Simulation summary

- Dy₂O₃ in Ia-3, Feᵢ defect: r2SCAN (remark: this charge state isn't settled) nearest-neighbour Fe–O distance, charge state +4 1.92 Å